r²SCAN+rVV10 predicts that Hf₀.₅Zr₀.₅O₂:(Sc,H) in the polar Pca2₁ phase, 6.25% cation-site Sc and 3.12% anion-site H (zero pressure, single Hf₁₅Zr₁₅Sc₂O₆₂H₂ SQS realization, uniform (no nucleation or domain walls) switching via Pbcm with through-plane O displacement past the cations) has a transition-state cell volume normalised by the number of cation sites of 32.68 Å³ and a computed band-gap energy (at the transition state) of 4.70 eV.
r²SCAN+rVV10 predicts that cation-codoped polar orthorhombic HfO₂ containing Ca (3.12% of cation sites) and Ta (6.25% of cation sites) (fully relaxed, one Hf₂₉Ta₂CaO₆₄ SQS, lowest unconstrained polarization switching pathway found for 32 f.u.) has a transition-state cell volume normalised by the number of cation sites of 32.88 Å³ and a computed band-gap energy (at the transition state) of 4.26 eV.
r²SCAN+rVV10 predicts that wurtzite AlN with 16.7% Mg and 16.7% Zr on the cation sublattice (Al₃₂Mg₈Zr₈N₄₈ SQS (one configuration), (0001) film strained biaxially by -3%, homogeneous +P to -P or reverse switching through the layered hexagonal structure) has a transition-state cell volume normalised by the number of cation sites of 20.38 Å³, a c/a ratio at the saddle point of 1.512 and a computed band-gap energy (at the transition state) of 1.35 eV.
r²SCAN+rVV10 gives cation-codoped polar orthorhombic ZrO₂ containing Mg (3.12% of cation sites) and Nb (6.25% of cation sites) (cell relaxed to zero stress, single Zr₂₉Nb₂MgO₆₄ SQS, all units switched together via the tetragonal structure) a transition-state cell volume normalised by the number of cation sites of 33.83 Å³ and a computed band-gap energy (at the transition state) of 3.76 eV.